Simulation summary

CeRuSi (space group P4/nmm) was studied in r²SCAN, where its net magnetic moment equals 0.4 μB/atom. Zr6NiGa2 (space group P-62m) was studied in r²SCAN, where its net magnetic moment equals 0.1 μB/atom.